Simulation summary

crystal & space group & case & theory & remark & result \\
\hline
tetragonal Ga7NSb6 & I-4m2 & in the Ga7NAs6 lattice & DFT (r2SCAN) & - & mean distance to the nearest neighbour 2.359 Å; mean distance from the Sb site to its 4 nearest neighbours 2.452 Å \\
monoclinic ScInS3 & P21/m & ε = +1.5% along [010], all other strain components zero & HSE06+D3 & - & mean distance to the nearest neighbour 2.464 Å; shortest distance from In to its first shell of neighbours 2.386 Å; longest distance from In to its first shell of neighbours 2.574 Å \\
tetragonal silver gallium telluride (AgGaTe2) & I-42d & applied [100]–[001] shear of +1.2% & hybrid DFT (HSE06) & - & mean distance to the nearest neighbour 2.680 Å; shortest distance from Ag to its first shell of neighbours 2.798 Å; longest distance from Ag to its first shell of neighbours 2.801 Å \\
tetragonal FePd2Cu & P4/mmm & ε = +1.5% along [001], all other strain components zero & DFT (r2SCAN) & - & mean distance to the nearest neighbour 2.652 Å; shortest distance from Cu to its first shell of neighbours 2.651 Å; longest distance from Cu to its first shell of neighbours 2.765 Å \\
orthorhombic ordered Sn0.25Si0.25Ge0.5 & Fmm2 & under biaxial strain of +4.5% in the (010) plane, other dimensions fixed & DFT (r2SCAN) & - & mean distance to the nearest neighbour 2.529 Å; shortest distance from Si to its first shell of neighbours 2.485 Å; longest distance from Si to its first shell of neighbours 2.663 Å \\
tetragonal silver indium telluride (AgInTe2) & I-42m & under biaxial strain of +1% in the (110) plane, other dimensions fixed & DFT (r2SCAN) & - & mean distance to the nearest neighbour 2.688 Å; shortest distance from In to its first shell of neighbours 2.860 Å; longest distance from In to its first shell of neighbours 2.868 Å \\
trigonal WHfZrO6 & P312 & - & DFT-PBEsol & doubtful: the cells may be in different spin or electronic states, so their differences needn't come from the stated change & mean distance to the nearest neighbour 2.024 Å \\
Cd5S3Te2 & I-4m2 & -2.25% uniaxial strain along [001], other dimensions held & hybrid DFT (HSE06) & - & mean distance to the nearest neighbour 2.626 Å; shortest distance from S to its first shell of neighbours 2.554 Å; longest distance from S to its first shell of neighbours 2.567 Å \\